Calculations on a substitutional cobalt impurity at the lithium site in LiNbO3-type LiTaO3 (1 in 8) with r2SCAN yield a calculated largest spacing between adjacent energy levels near the Fermi level of 1.828 eV and a calculated gap between the highest occupied and lowest unoccupied levels of 1.117 eV. In the lab, undoped LiTaO3 (R3c) shows a band gap of 4.7 eV.
With mBEEF, we obtain for the (1 0 0) ordered Ba0.5Sr0.5Al surface in #63 (9.0 Å film) a calculated VBM–CBM gap of 0.00 eV.
With r2SCAN, we obtain for RuCo2Ni3Cu2 in C2/m a crystallographic density Dx of 9.430 g/cm^3, an average nearest-neighbor distance ⟨dNN⟩ of 2.516 angstrom, a lattice parameter a of 7.129 angstrom, a length of lattice vector b of 7.170 angstrom, a lattice parameter c of 5.032 angstrom and a lattice parameter β (conventional cell) of 134.4 degrees.
Calculations on a substitutional zinc impurity at the thallium site in TlCdCl3 in #74 (1 in 6) with r2SCAN yield a lattice parameter a of 7.347 angstrom, a length of lattice vector b of 10.15 angstrom, a lattice parameter c of 7.439 angstrom, a ⟨dNN⟩ (dopant site, 5-fold coordination) of 2.416 angstrom and a relative change in mean atomic volume of 1.512 %.
With HSE06, we obtain for a substitutional zinc impurity at the aluminum site (site 3 of 4) in NbMoCoAl9 in #149 (1 in 27) a near-Fermi-level density of states (DOS, window half-width ≈ 0.4 eV) of 0.417 states/eV per atom.
Calculations on the (10-10) Hf6Sn2Ge surface in #189 (19.6 Å film) with SG4 yield a workfunction of 3.94 eV.
Calculations on a substitutional nitrogen impurity at the selenium site in 2H-TaSe2 (1 in 16) with OFR2 (remark: doubtful: the cells may differ in a second way, such as a distortion that only some of them made, so their differences needn't come from the stated change) yield a near-Fermi-level density of states (DOS, window half-width ≈ 0.4 eV) of 0.607 states/eV per atom.
With HSE06, we obtain for the (101) surface of Ga2SnBi2 in I4/mmm (7.5 Å film) a calculated VBM–CBM gap of 0.00 eV.
With HSEsol, we obtain for the (100) surface of CaMgBi in I4/mmm (4.5 Å film) a calculated lowest direct bandgap of 0.527 eV.
Calculations on AlGeO3 in P-31m with TASK yield an electron effective mass of 0.48 m₀.
Calculations on Ti2Ir3Sn2 in #160 with PBEsol yield a min. optical phonon freq. at Γ (imag. as negative) of 49.86 cm⁻¹.
With r2SCAN, we obtain for Zn substituting for Ga in Sc4PdAu2Ga in R-3m (1 in 4) a lattice parameter a of 4.746 angstrom, a lattice parameter c of 23.22 angstrom, a ⟨dNN⟩ (dopant site, 14-fold coordination) of 3.075 angstrom and a relative change in mean atomic volume of -0.101 %.
With r2SCAN+rVV10, we obtain for a substitutional cadmium impurity at the aluminum site (12-fold site) in Mn3CoAl4 in #123 (1 in 16) a near-Fermi-level density of states (DOS, window half-width ≈ 0.4 eV) of 0.477 states/eV per atom, a spin polarization ratio near the Fermi energy of -31.93 %, a total spin magnetic moment of the cell of 32.58 μ_B and a maximum local spin moment of 3.030 μ_B.
With PBEsol, we obtain for Pb3S2Se in #11 (remark: doubtful: it relaxed to a cell whose proportions differ from the given one's by over 8%) a bulk modulus B of 57 GPa.
With vdW-DF2, we obtain for the (100) surface of Cd5SSe4 in I-4 (19.1 Å film) an ionisation energy of 5.69 eV.
Calculations on a 2D sheet of WMo4S4Se6 in #8 (1 layer) with r2SCAN yield an electron effective mass of 0.46 m₀.
With PET-OMat-S (machine-learned potential), we obtain for La6Hf2Sc in #71 a transverse elastic wave velocity in the polycrystal of 1.431 km s⁻¹ and a Debye temperature ΘD from the average sound velocity of 150.5 K.
Calculations on the (11-20) RbMgRhCl6 surface in #149 (12.5 Å film) with r2SCAN yield a surface formation energy of 0.38 J m⁻².
With PET-MAD-S 1.6 (machine-learned potential), we obtain for YPtGa4 in #63 a VRH shear modulus G of 39.95 GPa, a Young's modulus (Voigt–Reuss–Hill average) of 104.5 GPa, an isotropic Poisson ratio (VRH) of 0.308, a polycrystalline P-wave velocity of 4.097 km s⁻¹, a transverse elastic wave velocity in the polycrystal of 2.157 km s⁻¹ and a Debye temperature ΘD from the average sound velocity of 273.3 K.
With PBEsol, we obtain for a (110) film of TiAu2Al (about 9 Å thick, with Tl for the outermost Al) an average nearest-neighbor distance ⟨dNN⟩ of 2.703 angstrom, a thickness between the outermost atoms of 8.135 angstrom and a distance from a substituted site to the nearest host atom in the film of 3.006 angstrom.
Calculations on the (0 0 1) GdNi4As2 surface in #136 (9.3 Å film) with HSE12s yield a near-Fermi-level density of states (DOS, window half-width ≈ 0.2 eV) of 0.158 states/eV per atom, a spin polarization ratio near the Fermi energy of 77.88 % and a maximum local spin moment of 7.199 μ_B.
With PBEsol, we obtain for the (10-11) Mn3Ge surface in #194 (15.0 Å film) (remark: doubtful) a workfunction of 3.88 eV.
With rVV10, we obtain for a neutral S vacancy (site 1 of 6) in NbWS3Se in P3m1 (48-atom cell, from the pure elements) a ΔEf of 3.60 eV.
Calculations on a neutral missing bromine atom (site 1 of 3) in AgPbBr3 in #6 (35-atom cell, from the pure elements) with r2SCAN yield a ΔEf of 2.93 eV.